compound; space group; method; volume per atom [Å³ per atom]
SnCd4Se5; I-4; DFT-LDA; 29.4
ZnAl3; P-6m2; PET-OMAD-S (machine-learned potential); 15.9